1. the reaction IrCp(CO)2(g) + 5 HCOOH(g) → Ir(s) + 12 CO(g) + 15/2 H2(g): optB88-vdW//rev-vdW-DF2 (remark: this method missed its lab check, putting depositions too far uphill) electronic reaction energy 11.93 eV, reaction free energy with each gas at 1 bar (200 °C) 0.87 eV, reaction free energy with each gas at 1 bar (300 °C) -1.00 eV, reaction free energy with each gas at 1 bar (400 °C) -2.88 eV